Computed values

H/Rh(111) with 5.4 H atoms nm⁻² adsorbed on the originally clean surface, 0.75 nm^2 surface supercell by r²SCAN+rVV10 (remark: from a provisional projection; its electronic state is in doubt; r2SCAN+rVV10's magnetism here may be an artefact) => mean H-Rh ICOHP (added H bonded to 3 Rh, in an fcc hollow) -1.64 eV, mean H-Rh bond order ICOBI (added H bonded to 3 Rh, in an fcc hollow) 0.24